First-principles data

Compound & System & Functional & Remark & Lattice thermal conductivity at 200 K [W/(m K)] & Lattice thermal conductivity at 400 K [W/(m K)] & Lattice thermal conductivity at 600 K [W/(m K)] \\
\hline
4H-CSi & interstitial molybdenum, 4H polytype, neutral charge state, defect concentration 1 × 10²⁰ cm⁻³, directionally averaged & PBEsol (partly with r2SCAN force constants) + T-matrix and Boltzmann transport & the same calculation in r2SCAN missed its lab check; from a small supercell, whose images affect the defect strongly; the force constants are rough & 222 & 107 & 76.3 \\